compound, case, theory, remark, result
"polar o-HfO₂ (110) (bulk Pmn2_1, free-standing slab, 5 cation layers)", "top and bottom surfaces each with 4 H₂O added per 47 Å², Miller indices of the 3.4 × 5.1 × 3.8 Å cell", PBEsol on r²SCAN+rVV10 geometries, not checked against measurements; sensitive to the arrangement of H, magnitude of the difference between its faces' vacuum levels 0.01 eV
vacuum-separated Hf₀.₅Zr₀.₅O₂ (110) slab containing 6 cation planes and constructed from the tetragonal structure (space group P42/nmc), "orientation given in the axes of a 3.6 × 3.6 × 5.2 Å cell, Hf planes alternating with Zr planes, 2 NH₃ per surface, in-plane cell area 26 Å²", r²SCAN+rVV10, not checked against measurements; it may have no barrier to the lower form; sensitive to the arrangement of H; only metastable, "magnitude of the difference between its faces' vacuum levels 0.00 eV; change in ionisation energy from the bare film (from the bulk band edge, mean of both faces) -2.60 eV"
a free-standing (001) film of 6 cation layers cut from tetragonal (P42/nmc) ZrO2, "indexed on a 3.6 × 3.6 × 5.2 Å cell, with 1 HF taken up on each face per 26 Å² cell", r²SCAN on r²SCAN+rVV10 geometries, "not checked against measurements; the film left that phase as it relaxed, and what it became depends on the search; sensitive to the arrangement of H", magnitude of the difference between its faces' vacuum levels 0.00 eV